{"compound": "one H atom on free-standing monolayer h-BN with a single N vacancy", "system": "the relaxed defect's two sides differ, and one is called the upper, where it lands from below", "method": "r2SCAN+rVV10", "signed height above the sheet's mid-plane [Å]": -1.47, "Bader charge q on the H atom [e]": -0.64, "site-projected magnetic moment of H inside its PAW sphere [μ_B]": 0.00, "shortest distance between the guest H and the B atoms of the sheet [Å]": 1.20, "largest sheet-atom displacement [Å]": 1.04, "magnetic moment from the integrated net spin density [μ_B]": 0.00}
{"compound": "lone zirconium adatom on suspended monolayer 1H-MoSe2 with one Mo and three of its coordinating Se atoms missing, cut from the upper surface", "system": "adsorbed from below", "method": "r2SCAN+rVV10", "remark": "this method missed its lab check", "z coordinate relative to the sheet's mid-plane [Å]": -0.58}
{"compound": "one Ar atom on free-standing monolayer 1H-MoS2 with a vacancy of one Mo and three of its S neighbours (cut from the upper face)", "system": "upper-face physisorption minimum", "method": "r2SCAN+rVV10", "remark": "the defect has reconstructed, with an atom moved to another site", "signed height above the sheet's mid-plane [Å]": 3.77, "lateral distance from the defect center [Å]": 2.74, "Bader charge q on the Ar atom [e]": 0.00, "shortest distance between the guest Ar and the S atoms of the sheet [Å]": 3.53, "largest sheet-atom displacement [Å]": 2.27, "magnetic moment from the integrated net spin density [μ_B]": 0.00}